Simulation summary

formula & space group & system & method & remark & result & measured \\
\hline
CsRb3H4 & Pm-3m & - & GGA-PBEsol & - & hole mass (harmonic mean over directions) 0.721 m_e; shear modulus (Hill average) 8.49 GPa; Young's modulus (Hill average) 20.52 GPa; highest zone-centre vibration of the computed cell 594.3 cm⁻¹; energy of mixing from RbH and CsH in the Fm-3m structure 9.308 meV/atom; Poisson's ratio (Hill average) 0.208 & - \\
Cd3HgCl5Br3 & Cm & sheet, 2 layers & PBE+D3(BJ) & - & hole mass (harmonic mean over directions) 0.953 m_e & - \\
SiGeO4 & C2221, no. 20 & - & GGA-PBEsol & - & hole mass (harmonic mean over directions) 2.622 m_e & - \\
Al2TeSe & - & two-dimensional crystal & r²SCAN & - & hole mass (harmonic mean over directions) 0.253 m_e & - \\
CdTeMoO6 & P-421m, no. 113 & two-dimensional crystal, 1 layer thick & LDA & - & hole mass (harmonic mean over directions) 2.283 m_e & - \\
BiSbSTe2 & R3m, no. 160 & - & PBE+D3(BJ) & - & hole mass (harmonic mean over directions) 0.149 m_e & - \\
AsPI6 & R3, no. 146 & - & PBE+D3(BJ) & - & hole mass (harmonic mean over directions) 0.980 m_e; shear modulus (Hill average) 10.21 GPa; Young's modulus (Hill average) 24.87 GPa; highest zone-centre vibration of the computed cell 248.3 cm⁻¹; energy of mixing from PI3 and AsI3 in the R-3 structure 3.275 meV/atom & - \\
SrCa3O4 & C2/m & - & optB88-vdW & - & hole mass (harmonic mean over directions) 0.851 m_e & - \\
CsRbCd2F6 & Fm-3m, no. 225 & - & GGA-PBE & doubtful & hole mass (harmonic mean over directions) 1.014 m_e & - \\
Li2HCl & R-3m, no. 166 & - & GGA-PBE & - & hole mass (harmonic mean over directions) 0.775 m_e & - \\
SnZnSe2 & R3m & - & PBE+D3(BJ) & - & hole mass (harmonic mean over directions) 0.267 m_e; shear modulus (Hill average) 14.62 GPa; Young's modulus (Hill average) 37.40 GPa; elastic constant C11 70.63 GPa; elastic constant C12 23.82 GPa & - \\
LaY3Al4O12 & Im-3m, no. 229 & - & GGA-PBE & - & hole mass (harmonic mean over directions) 0.810 m_e; highest zone-centre vibration of the computed cell 779.8 cm⁻¹ & - \\
SnSiS2Se2 & Pm, no. 6 & - & r2SCAN+D3(BJ) & - & hole mass (harmonic mean over directions) 0.588 m_e & - \\
YInSc2N4 & Pmm2, no. 25 & - & WC & - & hole mass (harmonic mean over directions) 0.425 m_e & - \\
InTeI & P21/c, no. 14 & two-dimensional crystal, 2L & PBE+D3(BJ) & - & hole mass (harmonic mean over directions) 3.014 m_e & - \\
α-quartz-type GaAsO4 & P3121 & - & GGA-PBEsol & doubtful & hole mass (harmonic mean over directions) 3.501 m_e & - \\
ZrPI & P3m1 & sheet, 1 layer & LDA & - & hole mass (harmonic mean over directions) 0.310 m_e & - \\
Cs2Pb2Cl3Br3 & Amm2 & - & LDA & - & hole mass (harmonic mean over directions) 0.253 m_e & - \\
InGaSe3 & R3m, no. 160 & two-dimensional crystal, 1 layer thick & LDA & - & hole mass (harmonic mean over directions) 0.435 m_e & - \\
ScInAl2N4 & Pm & - & LDA & doubtful & hole mass (harmonic mean over directions) 1.323 m_e & - \\
Zr3Se2S4 & - & two-dimensional crystal & r²SCAN & - & hole mass (harmonic mean over directions) 0.266 m_e & - \\
chalcopyrite zinc germanium phosphide & I-42d, no. 122 & - & r2SCAN+D3(BJ) & - & hole mass (harmonic mean over directions) 0.212 m_e & hole mass 0.5 m_e (260 to 430 K, transport) \\
SnGeSe2 & P21/m, no. 11 & two-dimensional crystal, 1 layer thick & GLLB-SC & - & hole mass (harmonic mean over directions) 0.308 m_e & - \\
Ge5SSeTe3 & Cm, no. 8 & - & GGA-PBE & doubtful & hole mass (harmonic mean over directions) 0.256 m_e & - \\
In2TeSe & Cm, no. 8 & two-dimensional crystal, 2L & LDA & - & hole mass (harmonic mean over directions) 2.399 m_e & - \\
HgZnSeTe & P3m1, no. 156 & - & r²SCAN & doubtful: the gap is so narrow that the bands may be inverted & hole mass (harmonic mean over directions) 0.086 m_e & - \\
Ca3AsPO8 & R3m, no. 160 & - & GGA-PBEsol & doubtful & hole mass (harmonic mean over directions) 2.330 m_e & - \\
Bi4PO4Cl & C2/m & - & GGA-PBEsol & doubtful: the gap is so narrow that the bands may be inverted & hole mass (harmonic mean over directions) 0.359 m_e & - \\
Y2In2AlGa3O12 & R3 & - & r²SCAN & - & hole mass (harmonic mean over directions) 1.944 m_e & - \\
Cs4TeSe5 & Cm & - & PW91 & - & hole mass (harmonic mean over directions) 2.160 m_e & - \\
Y2TaNbO8 & P1 & - & r2SCAN+D3(BJ)-ATM & - & hole mass (harmonic mean over directions) 1.797 m_e; highest zone-centre vibration of the computed cell 785.0 cm⁻¹; energy of mixing from YNbO4 and YTaO4 in the P21 structure 0.574 meV/atom & - \\
CaH4CdO4 & P2/m, no. 10 & - & r2SCAN+D4 & doubtful & hole mass (harmonic mean over directions) 1.264 m_e & - \\